DFT results

At the HSE06 level, CdHgS2 [P3m1] shows a calculated E_g of 1.13 eV.